{"formula": "isolated neutral Ne–Ga atom pair", "case": "lowest-energy electronic solution found, head-on encounter, energy as E_CM", "xc": "scalar-relativistic PBE0", "remark": "not checked against measurements", "distance of closest approach at 1000 eV [Å]": 0.4237, "distance of closest approach at 3000 eV [Å]": 0.2781}
{"formula": "polar orthorhombic (Pca21) HfO2 with uncompensated vacancies on 1.56% of the O sites", "case": "clamped to the polar phase's (001) plane at -2% biaxial strain, in its own lowest orientation, Hf32O63 cell", "xc": "HSE06 on r2SCAN+rVV10 geometries", "remark": "not checked against measurements", "theoretical bandgap (counting any defect levels) [eV]": 2.75}
{"formula": "(0001)-oriented β-Si3N4 with surface concentrations of 6.0 × 10¹⁴ NH2/cm² and 6.0 × 10¹⁴ NH/cm²", "case": "C atom (in C8H10O2Ru; bonded to O and Ru; one of 2 alike) of the adsorbed product of the step Ru(dmbd)(CO)3 → Ru(dmbd)(CO)2* + CO (dmbd = 2,3-dimethylbutadiene), 0.67 nm⁻² coverage", "xc": "HSE06 ΔSCF on r2SCAN+rVV10 geometries", "remark": "not checked against measurements; the product may have lower forms", "core-level C 1s binding-energy shift (relative to C bonded to O and Ru in gaseous Ru(dmbd)(CO)3) [eV]": -2.55}
{"formula": "[Fe(C6H5O3)(H2O)4]2+ (solvent: water)", "case": "octahedral, sextet, ligand bound by 1 carbonyl O and 1 phenolic O; ligand, in any protonation state: maltolate", "xc": "B3LYP-D4/C-PCM with no outer waters", "bond length from Fe to the ligand's phenolic O [Å]": 1.932, "bond length from Fe to the ligand's carbonyl O [Å]": 2.043, "shortest Fe–O(water) distance [Å]": 2.089, "max. iron–water bond length r(Fe–O_w) [Å]": 2.102}
{"formula": "NiAl", "sg": "Pm-3m", "case": "Cr on Ni's site at the antiphase boundary on (112), with a shift of 1/2[11-1]", "xc": "DFT-r2SCAN", "magnetic moment of Cr at the site nearest the fault plane [μ_B]": 3.12, "μ(Cr) far from the fault [μ_B]": 2.91}
{"formula": "gas-phase reaction Rh(Me-amd)(CO)2 → Rh(CO)2 + Me-amd", "case": "Me-amd: N,N'-dimethylacetamidinate", "xc": "ωB97M-V//PBE0-D3(BJ)", "remark": "not checked against measurements; unsure, as CCSD(T) disagrees", "heat of reaction, ΔH, at 298 K [kJ mol⁻¹]": 369.4}
{"formula": "gaseous TaCl4(OSiMe3)⁻", "case": "doublet, anion of: tetrachloro(trimethylsiloxo)tantalum", "xc": "ωB97X-D3(BJ)", "largest chlorine–tantalum–oxygen bond angle [degrees]": 121}
{"formula": "W(110) with 8.0 F per nm² on its terrace", "case": "etch step *WO2 + *F → WO2F(g) (the W is an adatom, and takes F from the terrace), 1.13 nm² cell", "xc": "RPBE//r2SCAN+rVV10", "remark": "not checked against measurements; the open-shell product is less sure", "reaction energy to the separated products [eV]": 2.51, "energy change on desorption of the gaseous product [eV]": 2.58, "energy to desorb the gaseous product from its lowest-energy adsorbed form found [eV]": 3.08}
{"formula": "a-HfO2 slab with 6.7 surface OH per nm²", "case": "reaction O-H* + Hf(NEtMe)4 → O-Hf(NEtMe)3* + HNEtMe (Hf(NEtMe)4 = tetrakis(ethylmethylamido)hafnium) at a full inhibitor layer of butylphosphonic acid (bound by BuPO3H2 + OH* → PC4H10O3* + H2O; 3.3 per nm²), less one molecule per cell,, supercell area 1.19 nm², p_gas = 10 Pa", "xc": "transition-state theory on rev-vdW-DF2//r2SCAN+rVV10", "remark": "not checked against measurements; one patch of a glass that a learned potential made; with estimated vibrations", "common logarithm of the net per-site reaction rate in s⁻¹ at 150 °C, competition from other reactions ignored": -1.2, "common logarithm of the net per-site reaction rate in s⁻¹ at 250 °C, competition from other reactions ignored": -2.4, "common logarithm of the net per-site reaction rate in s⁻¹ at 350 °C, competition from other reactions ignored": -3.2}
{"formula": "amorphous oxide of In and Zn in the atomic ratio 1:2", "case": "Zn atom (bonded to 4 O at 1.97 to 2.04 Å) (the higher in coupling of 2 such), quenched structure 2, no defects", "xc": "HSE06 on r2SCAN geometries", "remark": "such values missed their lab check; a learned potential made the glass", "nuclear quadrupole coupling constant C_Q of ⁶⁷Zn [MHz]": 10.5}
{"formula": "gaseous Pt(CH3)2(CO)2", "xc": "PBE0-D3(BJ)", "shortest Pt-C distance from centre to ligand [Å]": 1.916, "d_max(Pt-C), central Pt to ligand C [Å]": 2.083, "IAO charge on the central Pt [e]": 0.74, "Bader charge on the central Pt [e]": 0.50}
{"formula": "BN", "sg": "F-43m", "case": "Zr on B's site, charge +1, no free-carrier scattering, 1e20 defects/cm³", "xc": "r2SCAN + T-matrix and Boltzmann transport", "remark": "this method missed its lab check on dopants that give free carriers; the defect's scattering is probably a little low", "phonon heat conductivity at a temperature of 200 K [W/m·K]": 326, "phonon heat conductivity at a temperature of 400 K [W/m·K]": 257, "phonon heat conductivity at a temperature of 600 K [W/m·K]": 229}